compound  symmetry  case  functional  remark  result
PbVS3  Cmc2_1  ferromagnetic order  LC-ωPBE  -  net moment 0.20 μB per atom
SrRhH6  R-3m  -  SevenNet-0 (machine-learned potential)  -  energy of formation -0.34 eV per atom
Fe3Pb  P4mm  -  r²SCAN  not the ground state  volume 15.1 Å³ per atom
Sc2HfZr2Co2  P1  +2% [100] uniaxial strain, lateral dimensions fixed  HSE  -  computed band gap 0.00 eV
AuAgF6  P-3  -  SevenNet-l3i5+D3(BJ) (machine-learned potential)  doubtful: it relaxed to a cell whose proportions differ from the given one's by over 8%  volume 15.2 Å³ per atom
Pt2Pd3Si4  P3m1  -  r²SCAN  -  energy of formation -0.38 eV per atom
ZrGe2O6  P-31m  -  GGA-PBEsol  -  volume 10.5 Å³ per atom
SrCaRu2O6  P4/mmm  fixed SrCaSn2O6 cell  WC  -  net moment 0.41 μB per atom
TaW2Al  Fm-3m  -  PET-OMat-S (machine-learned potential)  -  volume 16.3 Å³ per atom
GaB2NP2  P3m1  fixed GaB2NAs2 cell  r²SCAN  -  shear modulus (Hill average) 118.6 GPa; Young's modulus (Hill average) 258.6 GPa; elastic constant C11 277.3 GPa; elastic constant C12 20.44 GPa; elastic constant C13 13.82 GPa
MgAg2GeSe4  I-42m  -  LDA  doubtful: it includes the strain energy of another functional's geometry  energy of formation -0.37 eV per atom
W2TiSe6  P-6m2  -  optB86b-vdW  doubtful: it includes the strain energy of another functional's geometry  energy of formation -0.69 eV per atom
CeNi3B2  P6/mmm  -  GGA-PBEsol  -  energy of formation -0.39 eV per atom
AlB2-type yttrium diboride  -  -  rMS-RPBEl  -  density of states within about 0.4 eV of the Fermi level 0.317 states/eV per atom
MgCd4S4Te  I-4m2  -  r²SCAN  -  mean electron mass 0.16 electron masses
In3Al2Sb2As3  Imm2  +2% isotropic strain within the (010) plane  r²SCAN  -  longest distance from As to its first shell of neighbours 2.682 Å; strain normal to the (010) plane -1.190 %
carbon ditelluride  Cmce  at a pressure of 6 GPa  TASK  -  density of states within about 0.2 eV of the Fermi level 0.159 states/eV per atom
MgLa3Ru  Pm-3m  -0.5% isotropic strain within the (001) plane  GGA-PBEsol  -  density of states within about 0.2 eV of the Fermi level 0.940 states/eV per atom; energy relative to the unstrained cell 0.530 meV/atom; mean in-plane stress, positive in tension -0.479 GPa
Mg3MoN4  Pmn21  +0.75% biaxial strain in the (010) plane  r²SCAN  doubtful  mean electron mass 2.69 electron masses
B3N2P  Fmm2  at 2 GPa  HSE06+D3(BJ)  -  computed smallest direct gap 1.307 eV; median energy of the optical transitions 6.042 eV
Mg2SnS4  P-3m1  -  r²SCAN  -  volume 21.8 Å³ per atom
KTlBiH  P3m1  on the lattice of KInBiH  PET-OMat-S (machine-learned potential)  -  shear modulus (Hill average) 8.65 GPa; Young's modulus (Hill average) 22.42 GPa; elastic constant C11 41.13 GPa; elastic constant C12 19.77 GPa; elastic constant C13 11.85 GPa; elastic constant C33 17.14 GPa
Rb2TaSBr5  I4mm  -  HSE  -  computed smallest direct gap 2.877 eV
Cs4AuH3  Fmmm  Fmmm configuration  PET-OMat-S (machine-learned potential)  -  volume 38.4 Å³ per atom
CrVO4  C2/m  -  r²SCAN  -  energy of formation -2.47 eV per atom
TeAsI  C2  -  r2SCAN+D3(BJ)  -  hole mass (harmonic mean over directions) 0.594 m_e; energy relative to the P21/m order 84.23 meV/atom
C5H13N3O3  P-1  +2% biaxial strain in the (001) plane, other dimensions held  LDA  -  computed smallest direct gap 3.561 eV
SnTe2  I4/mcm  on the lattice of PbTe2  GGA-PBEsol  -  mean distance to the nearest neighbour 2.996 Å; mean distance from the Sn site to its 8 nearest neighbours 3.331 Å
WCd6  Fm-3m  -  WC  -  density of states within about 0.2 eV of the Fermi level 0.604 states/eV per atom
Pb3Hg4Se2Te5  R3m  -  GGA-PBEsol  -  energy of formation -0.16 eV per atom
Mg4Sn3GeP8  P1  -  TPSSh  -  computed smallest direct gap 2.240 eV
MnS6F2  C2/m  -  LDA+U  -  largest spin moment on one atom 4.216 μB